Simulation summary

Compound, Space group, System, experiment, Functional, Result
Hf3CdB4, R-3m, -, -, r2SCAN, calculated band gap 0.00 eV
ZnAl2Se4, I-4, start: r²SCAN, "band gap 3.68 eV (single crystal, 10 K, direct, from A exciton series limit, E||c, excitonic reflection spectra)", G₀W₀@r2SCAN, minimum direct band gap E_g (G0W0 on r2SCAN) 3.92 eV; difference between the direct and fundamental band gaps (G0W0 from r2SCAN) 0.00 eV
Cs2LiTlF6, Fm-3m, -, -, r2SCAN, "lowest optic-mode frequency ω_opt,min 81 cm⁻¹; ω_min of the polar optical modes 87 cm⁻¹; width of the negative-permittivity region between 30 and 330 cm⁻¹ 154 cm⁻¹"
Zr2TiS4, C2/m, -, -, PBEsol, average volume per atom 18.3 Å3/atom